DFT results

RPBE on rescaled r2SCAN geometries predicts that B bound to the Si vacancy in nickel monosilicide (NiSi) [#62] (B next to 6 Ni and 2 Si, including the vacancy's formation, B taken from B2H6 with release of H2, removed Si referred to the pure element) (remark: not checked against measurements) has a dissolution energy neglecting zero-point vibrations of 1.53 eV and an E_sol incl. r2SCAN ZPE of 1.16 eV.
r²SCAN gives a free-standing 1.75 nm thick (0001) film of MoP [P-6m2] (11 atomic layers, both faces Mo-terminated, 300 K, current along [11-20]) (remark: not checked against measurements) a conductance per unit width in the ballistic limit of 12.5 G₀/nm, a ballistic conductance per unit cross-sectional area of 0.553 ×10¹⁵ S/m², a ballistic conductance per area normalized to the bulk value of 0.922 and a σ/σ_bulk in the constant relaxation time approximation with τ = τ_bulk of 0.601.
RPBE-D3(0) on r2SCAN+rVV10 geometries predicts that one argon atom on free-standing single-layer hexagonal BN containing a single boron vacancy (remark: r2SCAN+rVV10 missed its lab check on the few such cases measured) has an E(physisorbed system) − E(clean surface) − E(free adsorbate) of -0.101 eV.
B2GP-PLYP-D3(BJ)//ωB97X-D3(BJ) predicts that gaseous SiClBr3 (name: tribromochlorosilane) has an IE_v of 10.65 eV and an adiabatic ionization potential of 10.35 eV.
rev-vdW-DF2//r2SCAN+rVV10 gives the Al(110) surface carrying 4.4 adsorbed bromine atoms per nm², with no termination before adsorption (0.90 nm² cell) (remark: r2SCAN+rVV10 missed its lab check on level shifts) a φ of 5.07 eV and a work function shift with respect to the unmodified surface of 0.81 eV.
r2SCAN+rVV10 predicts that Zn-doped tetragonal (P42/nmc) Hf0.5Zr0.5O2 with Zn on 6.25% of cation sites and compensating vacancies on 3.12% of O sites (stress-free, one quasi-random Hf15Zr15Zn2O62 cell) (remark: not checked against measurements) has an isotropic aggregate bulk modulus, (KV + KR)/2 of 197 GPa and an isotropic aggregate shear modulus, (GV + GR)/2 of 68 GPa.
ωB97X-D3(BJ) predicts that the TS for the gas-phase reaction of CH3CH2SH with Si(OCH3)(OSiH3)3 to give Si(OH)(OSiH3)3 and CH3CH2SCH3 (singlet path; second reactant: a molecular model of a methoxy group; surface modeled: silica) has a H···S separation in the bond undergoing cleavage of 1.83 Å, a Mayer bond order of the scissile hydrogen–sulfur bond of 0.36, a C···O separation in the bond undergoing cleavage of 2.05 Å, a Mayer bond order of the scissile carbon–oxygen bond of 0.31, an incipient H–O bond distance of 1.05 Å and a Mayer bond order of the forming H-O bond of 0.66.
RPBE predicts that Si at the Σ11 (113)[1-10] symmetric tilt grain boundary in fcc Rh (one solute atom per 0.84 nm²) (remark: the same calculation in r2SCAN missed its lab check) has a lowest segregation energy, referenced to a substitutional site in bulk Rh (negative values favour segregation) of -0.29 eV.